Simulation summary

r²SCAN+rVV10 shifted to the HSE06 gap predicts that C$_{6}$H$_{10}$ (space group P$\bar{1}$) has a zero-frequency electronic refractive index of 1.66, an electronic dielectric constant of 2.75, an index of refraction at 589 nm of 1.68, a birefringence in the long-wavelength limit of 0.170, a Δn at 589 nm of 0.189 and an Abbe number V$_{d}$ of 46.
r²SCAN+U shifted to the HSE06 gap gives K$_{2}$NaUBr$_{8}$ (space group P2/m) a refractive index at 589 nm for light polarized at 32° to a of 1.67, a refractive index n$_{b}$ at 589 nm of 1.85 and a refractive index at 35° from [001] at a wavelength of 589 nm of 1.92.
DFT (r2SCAN) gives Hf$_{2}$Ni$_{2}$Sn (space group P4$_{2}$/mnm) a Ni–Ni nearest-neighbor distance of 2.51 Å, a shortest Hf–Ni bond length of 2.62 Å and a shortest Ni–Sn bond length of 2.78 Å.
DFT (r2SCAN) gives ordered SnAs$_{0.75}$P$_{0.25}$ (space group P4/mmm) a heat of formation of -0.03 eV/atom.
DFT (r2SCAN) gives ZrNiC (space group P$\bar{6}$2m) a λ$_{dip}$ (reflectance) of 520 nm and a reflectivity at the dip of 41 %.
r²SCAN+rVV10 gives Cs$_{2}$RbPb$_{2}$I$_{7}$ (space group I4/mmm) an energy above the convex hull of 67 meV per atom, a cohesive energy E$_{c}$ of 2.78 eV/atom, a calculated density of 4.53 g/cm³ and a ΔE$_{f}$ with SOC of -1.168 eV/atom.
r²SCAN+rVV10 predicts that La$_{6}$RhSe$_{3}$S$_{2}$ (space group C2/m) has a mean ε2 over 800–2500 nm (interband only, no Drude term) of 22.
DFT (r2SCAN) predicts that FePt$_{2}$Zn (space group Pmmm) has a heat of formation of -0.47 eV/atom.
DFT (r2SCAN) gives the 193Ir nuclear gamma resonance (NGR) spectrum of CoRhIr (space group P3m1) an Ir isomer shift relative to Ir metal of 0.60 mm/s.
DFT (r2SCAN) gives Ca$_{2}$RhPt$_{3}$Sn$_{4}$ (space group P$\bar{4}$m2) a DOS at E$_{F}$ of 0.45 per eV per atom.
DFT (r2SCAN) predicts that TiPt$_{7}$Si$_{2}$ (space group I4/mmm) has a DOS at E$_{F}$ of 0.25 per eV per atom.
DFT (r2SCAN) gives Pd$_{5}$Te$_{7}$ (space group C2/m) a 450 nm reflectance of 63 %, a 550 nm reflectance of 67 %, a 633 nm reflectance of 70 % and a 650 nm reflectance of 70 %.